Computed values

Compound & Space group & Theory & Remark & Result & expt. \\
\hline
C$_{22}$H$_{32}$N$_6$O$_6$ & P$\bar{1}$ & r2SCAN+rVV10 & - & ⟨q$_{Bader}$⟩(C) 0.39 e; ⟨q$_{Bader}$⟩(H) 0.15 e; ⟨q$_{Bader}$⟩(O) -1.25 e; ⟨q$_{Bader}$⟩(N) -1.01 e & - \\
NbNiP & Pnma & r2SCAN meta-GGA & - & elastic stiffness C11 369 GPa; elastic stiffness C12 176 GPa; elastic stiffness C13 158 GPa; elastic stiffness C22 359 GPa; elastic stiffness C23 189 GPa; elastic stiffness C33 335 GPa & - \\
Ir1 Li4 O6 Pd1 & C2 & r2SCAN meta-GGA & - & valence band edge splitting ΔE$_v$ between spin channels 0.22 eV; spin splitting between the conduction band edges 0.67 eV & - \\
roquesite (copper indium sulfide) & - & r2SCAN meta-GGA & - & electron DOS mass m$_{de}$ 0.087 m_0; 300 K effective density of conduction-band states N$_C$ 6.5e+17 cm^-3; spacing of the two lowest CBs 1.81 eV; valence-band hole effective mass 0.98 m_0; hole DOS effective mass 2.0 m_0; valence band effective density of states N$_v$ at room temperature 7e+19 cm^-3 & hole mass = 1.3 m_e (roquesite, Hall effect) \\
K2 Ni3 S4 & Fddd & r2SCAN meta-GGA & - & CBM effective mass 1.40 m_0 & - \\
Cr1 F6 Na1 & Pnma & r2SCAN+U & - & main component V$_{zz}$ of the EFG tensor at Na -0.49 ×10²¹ V/m²; asymmetry parameter η of the Na EFG tensor 0.74; absolute value of eQV_zz/h at the sodium nucleus 1.23 MHz; maximum sodium nuclear quadrupole resonance (NQR) frequency 0.669 MHz; main component V$_{zz}$ of the EFG tensor at Cr 9.67 ×10²¹ V/m²; asymmetry parameter η of the Cr EFG tensor 0.22 & - \\
BaCoGa2 & Cmcm & r2SCAN meta-GGA & metallic, and in good metals electrons carry most of the heat & K/μ 1.82; longitudinal speed of sound 3.68 km/s; transverse elastic wave velocity v$_t$ 2.07 km/s; average elastic wave velocity v$_m$ 2.30 km/s; characteristic Debye temperature Θ 242 K; minimum lattice thermal conductivity κ$_{min}$ 0.54 W/m·K & - \\
Ac1 Na1 Se4 Si1 & P2$_1$/m & r2SCAN+rVV10 & - & main component V$_{zz}$ of the EFG tensor at Na 0.36 ×10²¹ V/m²; asymmetry parameter η of the Na EFG tensor 0.43; absolute value of eQV_zz/h at the sodium nucleus 0.901 MHz; maximum sodium nuclear quadrupole resonance (NQR) frequency 0.464 MHz; main component V$_{zz}$ of the EFG tensor at Ac -17.9 ×10²¹ V/m²; asymmetry parameter η of the Ac EFG tensor 0.67 & - \\
La2 O2 Zn1 & I4/mmm & r2SCAN meta-GGA & - & elastic stiffness C11 114 GPa; elastic stiffness C12 42.7 GPa; elastic stiffness C13 34.1 GPa; elastic stiffness C33 76.7 GPa; elastic stiffness C44 8.8 GPa; elastic stiffness C66 56.6 GPa & - \\
Br1 Eu4 H1 N2 & R$\bar{3}$m & r2SCAN meta-GGA & - & average Bader volume of Eu 20.3 Å^3; average Bader volume of N 17.2 Å^3; average Bader volume of H 12.1 Å^3; average Bader volume of Br 30.7 Å^3 & - \\
Sr2Ca6Mn8O23 & Pmm2 & r2SCAN+U & - & nearest-neighbour bond length d(Mn–O) 1.83 Å; nearest-neighbour bond length d(Ca–O) 2.39 Å; nearest-neighbour bond length d(Sr–O) 2.47 Å & - \\
H2 K3 Np1 O6 & Pccn & r2SCAN meta-GGA & - & main component V$_{zz}$ of the EFG tensor at Np -65.3 ×10²¹ V/m²; asymmetry parameter η of the Np EFG tensor 0.16; main component V$_{zz}$ of the EFG tensor at H 3.98 ×10²¹ V/m²; asymmetry parameter η of the H EFG tensor 0.00; absolute value of eQV_zz/h at the hydrogen nucleus 0.275 MHz; maximum hydrogen nuclear quadrupole resonance (NQR) frequency 0.206 MHz & - \\
γ-lithium iron(III) oxide & - & r2SCAN meta-GGA & - & ⟨μ$_{spin}$(Fe)⟩ including induced moments 4.74 Bohr magnetons & - \\
C20H20N2O6 & P-1 & r2SCAN+rVV10 shifted to the HSE06 gap & - & RI (long-wavelength limit) 1.82; high-frequency dielectric constant 3.30; index of refraction n for 589 nm light 1.89; long-wavelength Δn 0.451; birefringence at a wavelength of 589 nm 0.560; constringence 13 & - \\
La3Fe2Ga3 & C2/m & r2SCAN meta-GGA & - & enthalpy of formation -0.35 eV per atom & - \\
Ca1 Hf1 Pd6 & P4/mmm & r2SCAN meta-GGA & - & bulk modulus B$_0$ 138 GPa & - \\
Ca4 H22 Mg4 Ru3 & P$\bar{4}$3m & HSE06 hybrid DFT & - & calculated band-gap energy 3.89 eV & - \\
Ca5 Pb3 & P6$_3$/mcm & r2SCAN meta-GGA & - & density of states at the Fermi level with spin-orbit coupling 0.77 per eV per atom & - \\
Mg2 Pd1 Zn1 & Cmcm & r2SCAN meta-GGA & - & enthalpy of formation -0.47 eV per atom & - \\
Nb1 Ni1 Rh1 Ru1 & Pmmm & r2SCAN meta-GGA & - & L* 85; CIE 1976 a* coordinate 0.00; b* (CIELAB color) 2; C* 2 & - \\
Co1 Cr1 P2 & Pmn2$_1$ & r2SCAN meta-GGA & - & bulk modulus B$_0$ 153 GPa & - \\
Ag3 In3 S8 Sn1 & R$\bar{3}$m & r2SCAN meta-GGA & - & hole effective mass in the ab plane 0.81 m_0; hole mass parallel to the c-axis 0.48 m_0 & - \\
Ag4 Ca3 Mg1 & P4/mmm & r2SCAN meta-GGA & - & interband ε$_2$ at 0.5 eV 85; interband ε$_2$ at 0.75 eV 37; interband ε$_2$ at 1 eV 19; interband ε$_2$ at 1.25 eV 16; interband ε$_2$ at 1.5 eV 12; interband ε$_2$ at 2 eV 5.9 & - \\
Fe1 V6 W1 & Amm2 & r2SCAN meta-GGA & - & density of states at the Fermi level with spin-orbit coupling 0.88 per eV per atom; cohesive energy including spin-orbit coupling 5.03 eV per atom & - \\
CaRhIn6 & P4/mmm & r2SCAN meta-GGA & - & reflectivity at 450 nm 63 %; reflectivity at 550 nm 62 %; reflectivity at 633 nm 59 %; reflectivity at 650 nm 58 % & - \\
As5 Br1 Sr8 & I$\bar{4}$ & r2SCAN+rVV10 & - & ΔE(VB1–VB2) 0.00 eV & - \\
ZrNbB3 & Cmcm & r2SCAN meta-GGA & metallic, and in good metals electrons carry most of the heat & Wiedemann–Franz estimate of κ$_e$ at room temperature 74 W/m·K; K/μ 1.16; longitudinal speed of sound 9.08 km/s; transverse elastic wave velocity v$_t$ 5.75 km/s; average elastic wave velocity v$_m$ 6.33 km/s; characteristic Debye temperature Θ 854 K; minimum lattice thermal conductivity κ$_{min}$ 2.4 W/m·K & - \\
Au5 Ca6 Rh1 & Immm & r2SCAN meta-GGA & - & density of states at the Fermi level with spin-orbit coupling 0.60 per eV per atom & - \\
Li1 Na1 S1 & Pnma & r2SCAN meta-GGA & - & hull distance 0.0 meV/atom; cohesive energy of the solid 3.27 eV per atom; D$_{calc}$ 2.02 g/cm³ & - \\
rock-salt InSe & Fm-3m & r2SCAN meta-GGA & - & wavelength of the reflectance dip 630 nm; reflectivity at the bottom of the spectral dip 2 % & - \\
BiOF & Pnma & r2SCAN meta-GGA & - & hull distance 38 meV/atom; cohesive energy of the solid 3.91 eV per atom; D$_{calc}$ 9.03 g/cm³; formation energy per atom including spin-orbit coupling -1.748 eV per atom & BiOF (zavaritskite, P4/nmm): density = 9.21 g/cm³ (calculated from X-ray cell) \\
Bi1 S1 Sb1 Te2 & R3m & r2SCAN+rVV10 shifted to the HSE06 gap & - & RI (long-wavelength limit) 4.61; high-frequency dielectric constant 21.2; index of refraction n for 589 nm light 6.09; long-wavelength Δn 0.429; birefringence at a wavelength of 589 nm 1.047; energy at which direct absorption first reaches 1 per micrometre 1.02 eV & - \\